Compound  Space group  Case  Method  Result
Sr3P4  Fdd2, No. 43  +4.5% [001] uniaxial strain  PBEsol  longest distance from P to its first shell of neighbours 2.293 Å; mean transverse strain -0.980 %
ordered Al1.75In0.25NP  Cm, No. 8  under biaxial strain of +3% in the (010) plane  PBE  longest distance from P to its first shell of neighbours 2.461 Å; strain normal to the (010) plane -1.660 %
MnPS3  C2/m  +2.4% biaxial strain in the (001) plane  rev-vdW-DF2  longest distance from P to its first shell of neighbours 2.201 Å; strain normal to the (001) plane -0.961 %
GaAlNP  Cm, No. 8  under biaxial strain of -0.8% in the (001) plane  r2SCAN  longest distance from P to its first shell of neighbours 2.380 Å; strain normal to the (001) plane 0.655 %